Simulation summary

With r2SCAN, we obtain for SnSc₂Y (space group Cmcm, #63) (remark: metallic, and in good metals electrons carry most of the heat) a K/G of 1.55, a speed of longitudinal sound waves of 5.08 km s⁻¹, a transverse sound velocity of 2.99 km s⁻¹, an average sound velocity of 3.32 km s⁻¹, a Debye temperature T_D of 332 K and a minimal lattice thermal conductivity (k_min) of 0.70 W/(m K).
Calculations on VGeAs (space group P4/nmm, #129) with r2SCAN yield a ratio of absorption cross-section to particle volume for a small sphere suspended in water at wavelengths of 400 to 700 nm of 5.8 μm²/μm³ and a ratio of absorption cross-section to particle volume for a small sphere suspended in water at wavelengths of 700 to 1350 nm of 2.2 μm²/μm³.
As measured, UAsTe (UGeTe type, I4/mmm) has an ordered moment of 1.6 μB (for U). Calculations on UAsTe (space group P4/nmm, #129) with r²SCAN+rVV10 yield a magnetic moment at the U site of 2.39 Bohr magnetons, a magnetic moment at the As site of -0.05 Bohr magnetons and a magnetic moment at the Te site of -0.08 Bohr magnetons.
With r2SCAN, we obtain for silver yttrium molybdate (space group P1̄, #2) a density-of-states mass of conduction electrons of 2.5 mₑ, an effective DOS N_c (T = 300 K) of 9.9e+19 cm^-3, an energy difference between the first and second conduction bands of 0.58 eV, a hole effective mass of 2.2 mₑ, a hole density-of-states effective mass of 4.6 mₑ and a hole effective density of states (Nv) at 300 K of 2.5e+20 cm^-3.